| crystal | space group | case | method | remark | result |
|---|---|---|---|---|---|
| Ti2VMoC4 | R3m | Al substituting for Ti (site 1 of 2), 1 in 8 | r²SCAN+SOC | doubtful: the cells may differ in a second way, such as a distortion that only some of them made, so their differences needn't come from the stated change | density of states N(E) averaged over approximately EF ± 0.4 eV 0.323 states/eV per atom |
| Ca2Pt3CuAl4 | C222 | Cd substituting for Al (site 1 of 3), 1 in 12 | SOGGA11 | doubtful: it includes the strain energy of another functional's geometry | substitutional energy 1.50 eV |